Calculated properties

Task: estimate the HLE17 result for the (110) surface of CoPt2Cu [P4/mmm] (7.6 Å film).
Answer: total magnetic moment per atom 0.67 μ_B/atom

Experimentally, Fe3Al (Fm-3m) has a saturation moment per atom of 1.3 μB.
Q: What does r²SCAN give for Fe3Al [Immm] (remark: doubtful: it relaxed to a cell whose proportions differ from the given one's by over 8%)?
A: The total magnetic moment per atom is 1.85 μ_B/atom.

Task: estimate the BEEF-vdW result for MgMnZn6 [Amm2].
Answer: total magnetic moment per atom 0.34 μ_B/atom

Task: estimate the r²SCAN result for a (100)-oriented surface of Co3 Ni2 Pt3 [Immm] (thickness t = 9.1 Å).
Answer: total magnetic moment per atom 1.10 μ_B/atom